Calculated properties

Within DFT (r2SCAN), Ca₂BiTaO₆ [No. 36] is found to have a c-axis hole effective mass of 2.3 mₑ, a hole effective mass along the b axis of 7.8 mₑ and a m*h,a of 18 mₑ.

nickel hexathiohypodiphosphate [No. 148] was studied in r2SCAN+rVV10, where its effective mass of holes in the a–b plane equals 1.7 mₑ and its c-axis hole effective mass equals 3.3 mₑ.

Rb₅TlF₆ [No. 12] was studied in DFT (r2SCAN), where its hole effective mass along a direction 4° from [10−1] equals 4.2 mₑ, its hole effective mass along the b axis equals 18 mₑ and its hole effective mass along a direction 4° from [101] equals 18 mₑ.

PbCd₂F₈ [No. 121] was studied in DFT (r2SCAN), where its effective mass of holes in the a–b plane equals 3.8 mₑ and its c-axis hole effective mass equals 4.4 mₑ.

Within r2SCAN+rVV10, Na8Sb2S [C2/m] is found to have a hole effective mass along the b axis of 0.29 mₑ, a hole effective mass at 2° from the c axis of 2.3 mₑ and a hole effective mass at 2 degrees from the direction perpendicular to the bc plane of 6.1 mₑ.

Within r2SCAN+U, ZnCoPuO₆ [No. 163] is found to have an effective mass of holes in the a–b plane of 6.8 mₑ and a c-axis hole effective mass of 2.4 mₑ.

Within r2SCAN+rVV10, InIrSe3 [C2/m] is found to have a hole effective mass along the b axis of 0.52 mₑ, a hole effective mass along a direction 15° from [101] of 0.54 mₑ and a hole effective mass along a direction 13° from [10−1] of 1.5 mₑ.

Within r2SCAN+U, PrUO₄ [No. 166] is found to have an effective mass of holes in the a–b plane of 3.1 mₑ.

C21H21ClSn [R3] was studied in r2SCAN+rVV10, where its effective mass of holes in the a–b plane equals 3.8 mₑ and its c-axis hole effective mass equals 20 mₑ.

SrMg₅Br₁₂ [No. 12] was studied in r2SCAN+rVV10, where its hole effective mass perpendicular to the ab plane equals 0.54 mₑ, its m*h,a equals 3.9 mₑ and its hole effective mass along the b axis equals 4.0 mₑ.

Rb₂NaPuO₄ [No. 10] was studied in DFT (r2SCAN), where its hole effective mass along the b axis equals 2.7 mₑ.

Within r2SCAN+U, MnTaO₄ [No. 13] is found to have a hole effective mass along a direction 10° from [10−1] of 0.62 mₑ, a hole effective mass along the b axis of 1.2 mₑ and a hole effective mass along a direction 6° from [101] of 8.5 mₑ.

K4CePu3O12 [P-1] was studied in DFT (r2SCAN), where its hole effective mass along a direction 2° from [110] equals 3.1 mₑ, its hole effective mass along a direction 2° from [1−10] equals 5.2 mₑ and its hole effective mass perpendicular to the ab plane equals 7.5 mₑ.

TlGeI₃ [No. 62] was studied in r2SCAN+rVV10, where its hole effective mass along the b axis equals 0.77 mₑ, its m*h,a equals 1.0 mₑ and its c-axis hole effective mass equals 1.1 mₑ.

MoO(HSO₄)(SO₄) [No. 14] was studied in r2SCAN+U+rVV10, where its hole effective mass along the b axis equals 26 mₑ.

Within r2SCAN+rVV10, PbUSn2S6 [R3] is found to have an effective mass of holes in the a–b plane of 1.5 mₑ and a c-axis hole effective mass of 4.9 mₑ.

NiAsO4·H2O [C2/c] was studied in r2SCAN+U, where its effective mass of holes in the [10−1] direction equals 1.9 mₑ, its hole effective mass along the b axis equals 4.2 mₑ and its hole effective mass along a direction 3° from [101] equals 4.3 mₑ.

TlThF₅ [No. 14] was studied in DFT (r2SCAN), where its hole effective mass at 2° from the c axis equals 5.0 mₑ, its hole effective mass along the b axis equals 5.6 mₑ and its hole effective mass at 2 degrees from the direction perpendicular to the bc plane equals 12 mₑ.

lead zirconate titanate 50/50 [No. 99] was studied in DFT (r2SCAN), where its effective mass of holes in the a–b plane equals 0.47 mₑ and its c-axis hole effective mass equals 1.3 mₑ.

scheelite-type praseodymium orthoarsenate was studied in DFT (r2SCAN), where its effective mass of holes in the a–b plane equals 5.2 mₑ and its c-axis hole effective mass equals 6.6 mₑ.

TlOsOCl4 [C2/m] was studied in r2SCAN+rVV10, where its hole effective mass along the b axis equals 0.31 mₑ, its hole effective mass at 3° from the c axis equals 0.62 mₑ and its hole effective mass at 3 degrees from the direction perpendicular to the bc plane equals 12 mₑ.

C₁₃H₁₁Br₂NO₃S₂ [No. 2] was studied in r2SCAN+rVV10, where its effective mass of holes at 8° to the b-axis equals 2.8 mₑ, its hole effective mass along a direction 15° from [10−1] equals 5.1 mₑ and its hole effective mass along a direction 22° from [101] equals 9.6 mₑ.

Within r2SCAN+U, Mg3VO4 [Cmmm] is found to have a c-axis hole effective mass of 2.2 mₑ, a m*h,a of 2.9 mₑ and a hole effective mass along the b axis of 22 mₑ.

Within r2SCAN+U, ZnNiTiO4 [P4122] is found to have an effective mass of holes in the a–b plane of 18 mₑ and a c-axis hole effective mass of 4.9 mₑ.

Mg₅CdS₆ [No. 12] was studied in DFT (r2SCAN), where its hole eff. mass (34° from ab-plane normal) equals 0.33 mₑ, its hole effective mass along the b axis equals 1.0 mₑ and its hole effective mass at 34° from the a axis equals 2.3 mₑ.

KTi₂Br₆ [No. 12] was studied in r2SCAN+U+rVV10, where its hole effective mass along the b axis equals 2.0 mₑ and its m*h,a equals 4.6 mₑ.

Tl₂TiI₂Br₄ [No. 139] was studied in r2SCAN+rVV10, where its effective mass of holes in the a–b plane equals 0.79 mₑ and its c-axis hole effective mass equals 0.75 mₑ.

Within DFT (r2SCAN), BaHgO2 [R-3m] is found to have an effective mass of holes in the a–b plane of 2.5 mₑ and a c-axis hole effective mass of 1.1 mₑ.

Within DFT (r2SCAN), SrAuO₂ [No. 12] is found to have a m*h,a of 1.0 mₑ, a hole effective mass along the b axis of 1.6 mₑ and a c-axis hole effective mass of 3.2 mₑ.

Cs₆IBr₅ [No. 12] was studied in r2SCAN+rVV10, where its hole effective mass along a direction 2° from [10−1] equals 3.0 mₑ, its hole effective mass along a direction 2° from [101] equals 26 mₑ and its hole effective mass along the b axis equals 27 mₑ.

Within r2SCAN+rVV10, Ra(OH)Br·2H₂O [No. 129] is found to have an effective mass of holes in the a–b plane of 4.7 mₑ and a c-axis hole effective mass of 33 mₑ.

double perovskite LiLa₂TaO₆ was studied in DFT (r2SCAN), where its hole effective mass at 16° from the c axis equals 3.1 mₑ, its hole effective mass along the b axis equals 4.5 mₑ and its hole effective mass at 16 degrees from the direction perpendicular to the bc plane equals 6.4 mₑ.